Calculated properties

| Crystal | Case | Theory | Remark | Result |
|---|---|---|---|---|
| isolated neutral As–Bi diatomic system | lowest-lying state found, measured from the free-atom dissociation limit | scalar-relativistic CCSD(T) | not checked against measurements; lacks spin-orbit coupling, which matters here | potential energy of interaction with the atoms 1.1 Å apart 150.5 eV; potential energy of interaction with the atoms 1.2 Å apart 96.78 eV; potential energy of interaction with the atoms 1.3 Å apart 62.81 eV; potential energy of interaction with the atoms 1.4 Å apart 40.69 eV; potential energy of interaction with the atoms 1.5 Å apart 25.93 eV; potential energy of interaction with the atoms 1.6 Å apart 15.94 eV |
| isolated neutral Ca–Se diatomic system | lowest-lying state found, measured from the free-atom dissociation limit | scalar-relativistic PBE0 | not checked against measurements | potential energy of interaction with the atoms 0.6 Å apart 692.3 eV; potential energy of interaction with the atoms 0.7 Å apart 424.4 eV; potential energy of interaction with the atoms 0.8 Å apart 274.7 eV; potential energy of interaction with the atoms 0.9 Å apart 181.3 eV; potential energy of interaction with the atoms 1 Å apart 119.6 eV; potential energy of interaction with the atoms 1.1 Å apart 78.63 eV |
| isolated neutral Si–As diatomic system | lowest-lying state found, measured from the free-atom dissociation limit | scalar-relativistic r²SCAN | not checked against measurements | potential energy of interaction with the atoms 1.8 Å apart -2.071 eV; potential energy of interaction with the atoms 2 Å apart -3.246 eV |
| isolated neutral C–Au diatomic system | lowest-lying state found, measured from the free-atom dissociation limit | scalar-relativistic MP2 | not checked against measurements | potential energy of interaction with the atoms 1.1 Å apart 25.62 eV; potential energy of interaction with the atoms 1.2 Å apart 13.53 eV; potential energy of interaction with the atoms 1.3 Å apart 6.116 eV; potential energy of interaction with the atoms 1.4 Å apart 1.679 eV; potential energy of interaction with the atoms 1.5 Å apart -0.852 eV; potential energy of interaction with the atoms 1.6 Å apart -2.189 eV |
| isolated neutral O–Co diatomic system | lowest-lying state found, measured from the free-atom dissociation limit | scalar-relativistic MP2 | not checked against measurements | potential energy of interaction with the atoms 0.4 Å apart 866.7 eV; potential energy of interaction with the atoms 0.45 Å apart 601.4 eV; potential energy of interaction with the atoms 0.5 Å apart 419.4 eV; potential energy of interaction with the atoms 0.6 Å apart 212.4 eV; potential energy of interaction with the atoms 0.7 Å apart 113.8 eV; potential energy of interaction with the atoms 0.8 Å apart 63.50 eV |
| isolated neutral Tc–W diatomic system | lowest-lying state found, measured from the free-atom dissociation limit | scalar-relativistic ωB97M-V | not checked against measurements; lacks spin-orbit coupling, which matters here | potential energy of interaction with the atoms 1.8 Å apart -1.765 eV; potential energy of interaction with the atoms 2 Å apart -2.941 eV |
| isolated neutral H–Ca diatomic system | lowest-lying state found, measured from the free-atom dissociation limit | scalar-relativistic MP2 | not checked against measurements; less sure, as one determinant describes the pair poorly | potential energy of interaction with the atoms 0.8 Å apart 18.14 eV |
| isolated neutral N–Zr diatomic system | lowest-lying state found, measured from the free-atom dissociation limit | scalar-relativistic MP2 | not checked against measurements; less sure, as one determinant describes the pair poorly | potential energy of interaction with the atoms 0.8 Å apart 116.0 eV |
| isolated neutral Ru–Os diatomic system | lowest-lying state found, measured from the free-atom dissociation limit | scalar-relativistic Hartree-Fock | not checked against measurements | potential energy of interaction with the atoms 0.4 Å apart 7591.7 eV; potential energy of interaction with the atoms 0.45 Å apart 5266.7 eV; potential energy of interaction with the atoms 0.5 Å apart 3721.8 eV; potential energy of interaction with the atoms 0.6 Å apart 2005.2 eV; potential energy of interaction with the atoms 0.7 Å apart 1150.6 eV; potential energy of interaction with the atoms 0.8 Å apart 671.5 eV |
| an isolated pair of neutral Cr and Zn atoms | lowest electronic state found, relative to the separate atoms | scalar-relativistic CCSD(T) | not checked against measurements | potential energy of interaction with the atoms 0.6 Å apart 625.2 eV; potential energy of interaction with the atoms 0.7 Å apart 358.7 eV; potential energy of interaction with the atoms 0.8 Å apart 219.4 eV; potential energy of interaction with the atoms 0.9 Å apart 138.7 eV; potential energy of interaction with the atoms 1 Å apart 89.28 eV; potential energy of interaction with the atoms 1.1 Å apart 58.21 eV |
| isolated neutral Ga–Ru diatomic system | lowest-lying state found, measured from the free-atom dissociation limit | scalar-relativistic ωB97M-V | not checked against measurements | potential energy of interaction with the atoms 0.7 Å apart 612.1 eV; potential energy of interaction with the atoms 0.8 Å apart 365.4 eV; potential energy of interaction with the atoms 0.9 Å apart 227.1 eV; potential energy of interaction with the atoms 1 Å apart 143.3 eV; potential energy of interaction with the atoms 1.1 Å apart 90.73 eV; potential energy of interaction with the atoms 1.2 Å apart 57.58 eV |
| isolated neutral K–Nb diatomic system | lowest-lying state found, measured from the free-atom dissociation limit | scalar-relativistic r²SCAN | not checked against measurements | potential energy of interaction with the atoms 1.2 Å apart 57.30 eV; potential energy of interaction with the atoms 1.3 Å apart 38.67 eV; potential energy of interaction with the atoms 1.4 Å apart 26.21 eV; potential energy of interaction with the atoms 1.5 Å apart 17.70 eV; potential energy of interaction with the atoms 1.6 Å apart 11.88 eV; potential energy of interaction with the atoms 1.8 Å apart 5.284 eV |
| isolated neutral F–Zr diatomic system | lowest-lying state found, measured from the free-atom dissociation limit | scalar-relativistic LDA | not checked against measurements | potential energy of interaction with the atoms 1.6 Å apart -6.607 eV |
| isolated neutral Li–Pb diatomic system | lowest-lying state found, measured from the free-atom dissociation limit | scalar-relativistic CCSD(T) | not checked against measurements | potential energy of interaction with the atoms 0.4 Å apart 797.1 eV; potential energy of interaction with the atoms 0.45 Å apart 578.0 eV; potential energy of interaction with the atoms 0.5 Å apart 429.8 eV; potential energy of interaction with the atoms 0.6 Å apart 253.5 eV |
| isolated neutral Zn–Pb diatomic system | lowest-lying state found, measured from the free-atom dissociation limit | scalar-relativistic ωB97M-V | not checked against measurements | potential energy of interaction with the atoms 0.35 Å apart 8567.8 eV; potential energy of interaction with the atoms 0.4 Å apart 5892.4 eV; potential energy of interaction with the atoms 0.45 Å apart 4172.2 eV; potential energy of interaction with the atoms 0.5 Å apart 2991.9 eV; potential energy of interaction with the atoms 0.6 Å apart 1577.7 eV; potential energy of interaction with the atoms 0.7 Å apart 887.8 eV |
| isolated neutral Cu–In diatomic system | lowest-lying state found, measured from the free-atom dissociation limit | scalar-relativistic LDA | not checked against measurements | potential energy of interaction with the atoms 0.3 Å apart 8831.4 eV; potential energy of interaction with the atoms 0.35 Å apart 5924.5 eV; potential energy of interaction with the atoms 0.4 Å apart 4128.2 eV; potential energy of interaction with the atoms 0.45 Å apart 2976.3 eV; potential energy of interaction with the atoms 0.5 Å apart 2128.6 eV; potential energy of interaction with the atoms 0.6 Å apart 1124.3 eV |
| isolated neutral Te–Hg diatomic system | lowest-lying state found, measured from the free-atom dissociation limit | scalar-relativistic CCSD(T) | not checked against measurements | potential energy of interaction with the atoms 1.5 Å apart 39.42 eV; potential energy of interaction with the atoms 1.6 Å apart 25.49 eV; potential energy of interaction with the atoms 1.8 Å apart 10.29 eV; potential energy of interaction with the atoms 2 Å apart 3.732 eV; potential energy of interaction with the atoms 2.2 Å apart 1.048 eV; potential energy of interaction with the atoms 2.4 Å apart 0.121 eV |
| isolated neutral C–Os diatomic system | lowest-lying state found, measured from the free-atom dissociation limit | scalar-relativistic Hartree-Fock | not checked against measurements; lacks spin-orbit coupling, which matters here | potential energy of interaction with the atoms 0.8 Å apart 126.4 eV; potential energy of interaction with the atoms 0.9 Å apart 71.88 eV; potential energy of interaction with the atoms 1 Å apart 39.78 eV; potential energy of interaction with the atoms 1.1 Å apart 21.12 eV; potential energy of interaction with the atoms 1.2 Å apart 10.21 eV; potential energy of interaction with the atoms 1.3 Å apart 3.933 eV |
| isolated neutral Ne–Pb diatomic system | lowest-lying state found, measured from the free-atom dissociation limit | scalar-relativistic PBE0 | not checked against measurements | potential energy of interaction with the atoms 0.25 Å apart 7894.1 eV; potential energy of interaction with the atoms 0.3 Å apart 5081.5 eV; potential energy of interaction with the atoms 0.35 Å apart 3436.0 eV; potential energy of interaction with the atoms 0.4 Å apart 2414.2 eV; potential energy of interaction with the atoms 0.45 Å apart 1738.5 eV; potential energy of interaction with the atoms 0.5 Å apart 1272.2 eV |
| isolated neutral Mn–Y diatomic system | lowest-lying state found, measured from the free-atom dissociation limit | scalar-relativistic MP2 | not checked against measurements | potential energy of interaction with the atoms 0.9 Å apart 170.7 eV; potential energy of interaction with the atoms 1 Å apart 99.63 eV; potential energy of interaction with the atoms 1.1 Å apart 58.04 eV; potential energy of interaction with the atoms 2.2 Å apart 1.458 eV |
| isolated neutral Co–Pd diatomic system | lowest-lying state found, measured from the free-atom dissociation limit | scalar-relativistic PBE0 | not checked against measurements | potential energy of interaction with the atoms 0.3 Å apart 7937.1 eV; potential energy of interaction with the atoms 0.35 Å apart 5331.7 eV; potential energy of interaction with the atoms 0.4 Å apart 3699.1 eV; potential energy of interaction with the atoms 0.45 Å apart 2649.2 eV; potential energy of interaction with the atoms 0.5 Å apart 1947.8 eV; potential energy of interaction with the atoms 0.6 Å apart 1027.7 eV |
| single gas-phase pair of neutral In atoms | lowest-lying state found, measured from the free-atom dissociation limit | scalar-relativistic MP2 | not checked against measurements | potential energy of interaction with the atoms 2.6 Å apart -1.118 eV |
| an isolated pair of neutral Ti and Os atoms | lowest electronic state found, relative to the separate atoms | scalar-relativistic r²SCAN | not checked against measurements; r2SCAN's free Ti atom has a configuration that isn't the lowest in CCSD(T); lacks spin-orbit coupling, which matters here | potential energy of interaction with the atoms 1.6 Å apart -2.130 eV; potential energy of interaction with the atoms 1.8 Å apart -4.936 eV |
| isolated neutral Si–S diatomic system | lowest-lying state found, measured from the free-atom dissociation limit | scalar-relativistic LDA | not checked against measurements | potential energy of interaction with the atoms 0.4 Å apart 1090.7 eV; potential energy of interaction with the atoms 0.45 Å apart 800.9 eV; potential energy of interaction with the atoms 0.5 Å apart 589.3 eV; potential energy of interaction with the atoms 0.6 Å apart 336.4 eV; potential energy of interaction with the atoms 0.7 Å apart 205.5 eV; potential energy of interaction with the atoms 0.8 Å apart 132.4 eV |